Simulation summary

PbGeSi6 [Cm, monoclinic]; HSE06; heat of formation 0.17 eV atom⁻¹